First-principles data

K2AgVCl6 (P-3m1)
functional: GGA-PBEsol
atomic volume: 26.3 Å^3/atom

Ru$_2$PtCuAl$_2$ (Cmmm)
functional: r2SCAN+D3(BJ)-ATM+SOC
atomic volume: 13.2 Å^3/atom

Rh$_2$NiAl$_3$ (P4/mmm)
functional: SevenNet-0 (machine-learned potential)
atomic volume: 13.1 Å^3/atom

Ba$_2$CaMgCd$_2$P$_2$As$_2$ (Cm)
functional: GGA-PBEsol
atomic volume: 25.4 Å^3/atom

Ti$_3$TaAl$_2$C$_2$ (P3m1)
functional: GGA-PBEsol
atomic volume: 13.7 Å^3/atom

YCo$_2$BGe (I4mm)
functional: r²SCAN
atomic volume: 13.5 Å^3/atom

Ca$_2$PtAu (P2$_1$/m)
functional: r2SCAN+SOC
atomic volume: 23.9 Å^3/atom

FrRbK$_2$BrCl$_3$ (Pm)
functional: PET-MAD-S 1.6 (machine-learned potential)
atomic volume: 37.5 Å^3/atom